Computed values

Formula & Symmetry & System & Theory & Remark & Result \\
\hline
Ag2InBSe4 & I-4 & - & G0W0@r2SCAN, with spin-orbit coupling where it matters, averaged at 300 K, over all directions & - & average electron effective mass me* from G0W0 0.137 m_e \\
Sr2Ga2S5 & Pbca & (100) surface & DFT (r2SCAN) & - & surface energy γ 0.47 J m⁻² \\
Zn2Si2As3P & C2 & - & G0W0 with spin-orbit coupling & - & calculated Eg 1.89 eV \\
CuIn3P2Se2 & P-4m2 & - & r2SCAN+rVV10 & - & bulk modulus B0 67 GPa \\
Mg3NiO4 & Pm-3m & - & r2SCAN+U & - & phonon mean free path at 50% cumulative lattice thermal conductivity at 300 K (BTE, r2SCAN+U) 198.6 nm; r2SCAN+U BTE 4ph share of heat-carrying phonon scattering at T = 300 K 6.0 % \\
Fe12As5 & R32 & (02-21) surface plane & r2SCAN+rVV10 & - & surface energy γ 1.46 J m⁻² \\
Ca3WO6 (tricalcium tungstate) & P21/c & - & Meep, on r2SCAN with the gap of HSE06 & - & flat-lens zone efficiency η under 365 nm illumination 68.5 % \\
Bi2Si3O9 & P63/m & - & Boltzmann equation in the hybrid HSE06 & - & κC/(κP + κC) at 300 K (phonon BTE, HSE06) 10.36 %; max/min LTC anisotropy at 300 K (DFT-HSE06 + BTE) 1.17; smallest eigenvalue of the HSE06 κl tensor at 300 K 2.38 W/mK; mean relative phonon linewidth at 300 K (BTE, HSE06) 1.97 %; average lattice thermal conductivity at 300 K from the Boltzmann transport equation (HSE06) 2.66 W/mK \\
alpha-bismuth niobate & - & - & DFT (r2SCAN) & - & bulk modulus B0 88 GPa \\
CaSbO3 & R3 & - & hybrid DFT (HSE06) & - & calculated Eg 3.46 eV \\
Y4Ir7Ge6 & Im-3m & - & r2SCAN+rVV10 & - & ρ 12.25 g/cm3; formation energy with respect to competing phases -81 meV atom⁻¹; E_coh 6.51 eV/atom; density of states at the Fermi level 0.30 per eV per atom \\
Rb2PdF6 & P63mc & - & the Bethe-Salpeter equation for an X-ray absorption spectrum (on r2SCAN's bands) & at one of F's 2 sites & BSE-calculated cross-section σ at the first peak of the fluorine K-edge NEXAFS spectrum 2.00 Mb \\
wurtzite-derived Mg2SbN3 & Cmc21 & - & AMSET without the carriers' screening of phonons (r2SCAN's bands fitted to HSE06's, with spin-orbit coupling) & - & POP share of the total hole scattering rate at 600 K (pure crystal) 76 %; AMSET p-type PF_best/PF_worst at 600 K and the optimal doping for the best axis 4.2; AMSET best-axis power factor S²σ at optimal hole doping at 600 K 7.5 μW/(cm K²); electrical conductivity σ computed with AMSET for 10¹⁹ cm⁻³ hole doping at 600 K 8 S/cm; AMSET-calculated mobility at 600 K for a hole concentration of 10¹⁹ cm⁻³ 5 cm²/Vs \\
SrLa2O4 & Cmce & - & HSE06 with spin-orbit coupling where it matters, at 300 K & - & HSE06 density-of-states hole mass mdh 1.64 m_e \\
Mg3MoN4 & Pmn21 & temperature: 300, grain: 20, mass of: Mo, mass: 24.3 & Boltzmann equation in the hybrid HSE06, with Mo's mass set to 24.3 & - & mean LTC at 300 K and 20 nm grain size from BTE calculations with the HSE06 hybrid functional after changing one element's atomic mass 9.04 W/mK \\
CuInSeS & Cc & (20-1) surface & DFT (r2SCAN) & - & surface energy γ 0.47 J m⁻² \\